Within RPBE//r2SCAN+rVV10, the etch step *Zn + *OH + HI(g) → *Zn-I + H2O(g) (HI turning OH into H2O, with its I going to Zn) on a-InGaZnO4 surface, OH coverage 6.9 nm⁻² (1.16 nm² cell) (remark: not checked against measurements; one patch of a glass that a learned potential made; the surface is metastable, as it has a lower form) is found to have an adsorption energy before reaction (negative if bound) of 0.03 eV, a reaction energy (from the separated reactants to the separated products) of -0.86 eV, a reaction energy (from the separated reactants to the adsorbed products, before desorption) of -0.30 eV and a desorption energy of the gaseous product of -0.56 eV.
Within HSE06 hybrid DFT, Cu on a lattice site (Cu_Si) in diamond cubic elemental silicon (Fd-3m) (charge 0, spin 1/2, about Cs symmetry, nucleus: Si with 4 Si at 2.36 to 2.37 Å, 3.87 Å from the atom with the most spin, mean of 2 alike) (remark: not the lowest state that a search found; not HSE06's ground state; may be spin-contaminated; sensitive to the k-mesh; the isotropic part lacks core polarization) is found to have an isotropic ²⁹Si hyperfine coupling a of -12.4 MHz and an axial ²⁹Si hyperfine coupling b (A∥ = a + 2b) of -3.60 MHz.
a 3-layer WS2 slab with the stacking sequence AbA BcB CaC (sites lettered from the bottom, anions in capitals) was studied in DFT-LDA (remark: not checked against measurements), where its lattice constant (fixed at the lone layer's) equals 3.131 Å, its electrostatic potential step (vacuum above minus below) equals -159.1 mV and its out-of-plane 2D polarization (positive upward) equals -1.409 pC/m.
Within r2SCAN+rVV10, the reaction MoO2Cl2 → MoO2Cl* + Cl* (dissociative adsorption) on bare Ir(111) (1.02 nm² cell) (remark: the saddle covers only a later part of the step) is found to have a Mo-Cl distance at the transition state (a bond that the reaction breaks) of 3.59 Å and a lower bound on the transition state's imaginary frequency of 62 cm-1.
Within HSE06 hybrid DFT, an O vacancy with added N near the interface of orthorhombic Hf0.5Zr0.5O2(100) on amorphous SiO2 (0.7 Å into the orthorhombic Hf0.5Zr0.5O2 from interface 1) (remark: one site in one model; includes a wider rearrangement of the stack; not checked against measurements) is found to have a binding energy (positive if bound) relative to a free N atom (charge +2 before and after) of 1.94 eV, a binding energy (positive if bound) relative to a free N atom (charge +1 before and after) of 4.00 eV and a binding energy (positive if bound) relative to a free N atom (Fermi level at mid-gap of orthorhombic Hf0.5Zr0.5O2) of 2.35 eV.
Mo/N-terminated β-Mo2N(001) with adsorbed MoO2(HBr)(NH) was studied in rev-vdW-DF2 (remark: this method missed its lab check; some starts fell apart, so it may be short-lived), where its formation energy (against Mo(s), HBr(g), NH3(g), H2O(g) and H2(g)) equals -2.80 eV.
Within PBEsol on r2SCAN geometries, Ti on Hf's site (2.6 Å into the amorphous HfO2 from the electrode's outer plane; nearest its centre are Ti at 0.0 Å, O at 1.8 Å and O at 2.0 Å) in a stack of sandwich of non-crystalline HfO2 between TiN(001) slabs (oxygen content raised by 5.2 atoms per nm²) (remark: atoms' shifts narrowly missed their lab check; one small model of the interface; the stack has a lower, rebuilt form) is found to have an initial-state O 1s binding-energy shift caused by the defect (one atom 1.8 Å from the defect's centre) of 0.42 eV, an initial-state O 1s binding-energy shift caused by the defect (mean over 2 atoms 2.0 Å from the defect's centre, the lower in value of 2 sorts there) of 0.12 eV, an initial-state O 1s binding-energy shift caused by the defect (one atom 2.0 Å from the defect's centre, the higher in value of 2 sorts there) of 0.23 eV, an initial-state O 1s binding-energy shift caused by the defect (one atom 2.1 Å from the defect's centre) of 0.06 eV, an initial-state O 1s binding-energy shift caused by the defect (one atom 2.4 Å from the defect's centre) of -0.04 eV and an initial-state N 1s binding-energy shift caused by the defect (one atom 2.7 Å from the defect's centre) of -0.04 eV.
Within transition-state theory on r2SCAN+rVV10, MoO2Cl2 adsorbed on a full inhibitor layer of bis(dimethylamino)dimethylsilane (bound by SiMe2(NMe2)2 + H* → SiC4H12N* + C2H7N; 2.0 per nm²), less one molecule per cell, on β-Si3N4(0001) with 6.0 OH and 6.0 NH per nm² (1.50 nm² cell) (remark: not checked against measurements; the slab has a lower form; with estimated vibrations) is found to have a Arrhenius activation energy of molecular desorption (400 °C) of 0.92 eV, a log10 of the prefactor of molecular desorption in s⁻¹ (400 °C) of 17.1, a log10 of the rate constant of molecular desorption in s⁻¹ (250 °C) of 8.2, a log10 of the rate constant of molecular desorption in s⁻¹ (400 °C) of 10.2 and a log10 of the rate constant of molecular desorption in s⁻¹ (550 °C) of 11.4.
An O atom (bonded to 2 In and 1 Ga; 2.77 Å from the defect) at interstitial H (charge -1; as H on metal; nearest metals Ga at 1.8 Å, In at 1.8 Å, Zn at 2.5 Å, In at 2.8 Å and Ga at 2.8 Å) in amorphous indium gallium zinc oxide with an atomic ratio of In:Ga:Zn = 4:2:3 was studied in r2SCAN meta-GGA (remark: such values missed their lab check; a learned potential made the glass; usually not the lowest form at this charge), where its quadrupole coupling C_Q of ¹⁷O equals 6.35 MHz and its field-gradient asymmetry η equals 0.41.
The reaction OH(surface) + 1/2 Br2(g) → Br(surface) + 1/2 O2(g) + 1/2 H2(g) on rearranged form of hydroxylated hexagonal La2O3(0001), with OH, after replacing 5.0 OH per nm² by Br (1.20 nm² cell) was studied in RPBE//r2SCAN+rVV10 (remark: not checked against measurements; a rebuilt layer, which a real surface needn't reach), where its mean reaction energy (from zero up to this coverage) equals 1.21 eV.
Na on Ta's site in B-Ta2O5 (C2/c) was studied in HSE06 hybrid DFT (remark: this charge state isn't settled), where its distance from the Na atom to its nearest neighbour, O (charge -1) equals 2.15 Å, its displacement of the Na atom from the lattice site (charge -1) equals 0.28 Å, its distance from the Na atom to its nearest neighbour, O (charge -4) equals 2.12 Å and its displacement of the Na atom from the lattice site (charge -4) equals 0.09 Å.
Within HSE06 ΔSCF, an O atom (bonded to 2 Si at 1.70 to 1.72 Å and 1 Hf at 2.47 Å; 0.2 Å into the amorphous HfSiO4 from the interface) in a stack of HfSiO4 on Si(001) (remark: atoms' shifts narrowly missed their lab check; one small model of the interface) is found to have a core-level O 1s binding-energy shift (relative to the mean line inside the amorphous HfSiO4) of 0.66 eV.